DFT results

Within optB86b-vdW, NdSbTe₄ in P4/nmm, no. 129 is found to have a formation enthalpy of -0.69 eV atom⁻¹.
Within HSE06 with spin-orbit coupling, Tl4CaO3 in R-3m is found to have a minimum direct gap minus fundamental gap from HSE06 with spin-orbit coupling of 0.00 eV and a spin–orbit lowering of the HSE06 gap Eg of 0.11 eV.